We ran r²SCAN on the 197Au nuclear gamma resonance (NGR) spectrum of AuTl2 (I4/mcm) and found that its gold quadrupole splitting Δ is -2.19 mm/s, its Au-site Vzz is -20.7 ×10²¹ V/m² and its quadrupole asymmetry parameter for gold is 0.00.

When Ti3AuAl2 (Cmmm) is calculated with r²SCAN, the Au-site Vzz is -28.1 ×10²¹ V/m², the quadrupole asymmetry parameter for gold is 0.08, the magnitude of CQ(Au) is 372 MHz and the position of the highest-frequency peak in the gold NQR spectrum is 186 MHz.

When n-type conduction in Y4Si2O7S3 (I41/amd) is calculated with r2SCAN with spin–orbit coupling, the Seebeck coefficient at 300 K and a carrier concentration of 1e+21 cm⁻³ is -18 μV K⁻¹.

When hexagonal InGaO3 (P63/mmc) is calculated with r²SCAN, the gravimetric heat capacity (T = 300 K) is 0.416 J/g·K.

We ran r2SCAN with spin–orbit coupling on Fe5Si (Cmmm) and found that its magnetocrystalline anisotropy constant is 0.86 MJ/m³, its magnetic anisotropy ΔE is 0.074 meV per magnetic atom, its anisotropy field is 1.0 T, its hardness parameter κ is 0.49 and its theoretical limit of the magnetic energy product (BH)_max is 876 kJ/m³.

We ran r2SCAN with spin–orbit coupling on Ca4Bi2O (I4/mmm) (remark: The undoped crystal's own electrons and holes change the coefficient by 10 μV/K or more up to 10¹⁸ per cm³ at 900 K, and the second set's often at heavier doping and lower temperature too. Those values hang on the gap, and on giving electrons and holes the same relaxation time. r2SCAN usually makes a gap too narrow. HSE06 gives these bands a gap of 0.87 eV) and found that its S (undoped, 300 K) is -46 μV K⁻¹, its S (undoped, 600 K) is -2 μV K⁻¹ and its S (undoped, 900 K) is 10 μV K⁻¹.

When the 193Ir Mössbauer spectrum of IrAuZn (P4/nmm) is calculated with r²SCAN, the iridium quadrupole splitting Δ is 0.22 mm/s, the Ir-site Vzz is 1.44 ×10²¹ V/m² and the quadrupole asymmetry parameter for iridium is 0.00.

When CaHg2 (P6/mmm) is calculated with r²SCAN, the magnitude of CQ(Hg) is 361 MHz and the position of the highest-frequency peak in the mercury NQR spectrum is 180 MHz.

When SbI3Cl8 (P-1) is calculated with r2SCAN+rVV10 shifted to the HSE06 gap, the lowest photon energy with direct absorption coefficient α_dir ≥ 10 μm⁻¹ is 3.37 eV.

When MnPd7P2 (I4/mmm) is calculated with r2SCAN with spin–orbit coupling, the magnetocrystalline anisotropy constant is -0.12 MJ/m³ and the magnetic anisotropy ΔE is -0.12 meV per magnetic atom.

We ran r²SCAN on MnFe4B2P (I4/mcm) and found that its Re(ε) at 633 nm is -0.54.

We ran r²SCAN on WPt6Ag (P4/mmm) and found that its W-site Vzz is 0.61 ×10²¹ V/m².

We ran r2SCAN with spin–orbit coupling on NbV2Se4 (C2/m) and found that its Nb orbital magnetic moment (spin quantization axis along [1 −0.92 0.71]) is -0.050 μB, its V orbital magnetic moment (spin quantization axis along [1 −0.92 0.71]) is -0.022 μB, its Nb orbital magnetic moment (spin quantization axis along [0.07 0.18 1]) is -0.035 μB and its V orbital magnetic moment (spin quantization axis along [0.07 0.18 1]) is -0.011 μB.

We ran r²SCAN on Sc6AgC4 (Cmcm) and found that its nearest-neighbour bond length d(Sc–C) is 2.18 Å and its nearest-neighbour bond length d(Sc–Ag) is 2.85 Å.

When Pt4Cu3Si (I4/mmm) is calculated with r²SCAN, the Pt-site Vzz is -14.1 ×10²¹ V/m² and the quadrupole asymmetry parameter for platinum is 0.70.

We ran r²SCAN on BaB12H12 (P31c) (at 300 K) and found that its lattice thermal conductivity along the a axis is 1.4 W/m-K, its κph ∥ b is 1.4 W/m-K and its lattice thermal conductivity along the c axis is 1.7 W/m-K.

We ran HSE on Fe(O2)F2 (P-1) and found that its largest sphere-integrated Fe moment magnitude is 3.47 μB and its largest sphere-integrated O moment magnitude is 0.56 μB.

We ran r2SCAN with spin–orbit coupling on hole-type charge carriers in CaNb2O3(PO4)2 (C2/c) (remark: The holes are so heavy that they may hop rather than move in bands, which the calculation assumes) and found that its highest power factor normalised by the relaxation time at 600 K is 7.7 ×10¹⁰ W/(m K² s) and its highest power factor normalised by the relaxation time at 900 K is 9.7 ×10¹⁰ W/(m K² s).

We ran r2SCAN with spin–orbit coupling on La3Fe2Si2N3 (I4/mmm) and found that its magnetocrystalline anisotropy constant is 0.62 MJ/m³, its magnetic anisotropy ΔE is 0.31 meV per magnetic atom, its anisotropy field is 5.6 T, its hardness parameter κ is 3.16 and its theoretical limit of the magnetic energy product (BH)_max is 16 kJ/m³.

When AgMgInSe3 (Cm) is calculated with r2SCAN+rVV10, the √⟨u_a²⟩ of In at 298 K is 0.133 Å, the b-axis RMS displacement of In at 298 K is 0.127 Å, the rms displacement of In along c at 298 K is 0.134 Å, the √⟨u_a²⟩ of Se at 298 K is 0.134 Å, the b-axis RMS displacement of Se at 298 K is 0.145 Å and the rms displacement of Se along c at 298 K is 0.132 Å.

We ran r2SCAN+rVV10 with HSE06 band edges on P4/mmm TaRu(101) on Fm-3m PbTe(100) (remark: this method failed a lab check: a barrier's change between two metals on one substrate) and found that its electron injection barrier is -0.10 eV and its hole injection barrier is 0.30 eV.

We ran HSE06 with spin–orbit coupling on CuCoZrS4 (Imma) and found that its S (undoped, 600 K) is -215 μV K⁻¹ and its S (undoped, 900 K) is -86 μV K⁻¹.

We ran HSE06 with spin–orbit coupling on the InxAl1−xP (x = 0.5625)/GaAs1−xPx (x = 0.4375) interface, (110) orientation, at the in-plane lattice constant of GaAs and found that its conduction band offset of GaAs0.5625P0.4375 with respect to In0.5625Al0.4375P is -0.050 eV.

When the hydrogen interstitial in RuMo2Se4 (P-1) is calculated with DD-RSH-CAM, the charge-state transition level (+/0) referenced to the VBM is 0.56 eV and the charge-state transition level (+/0) under the CBM is 0.34 eV.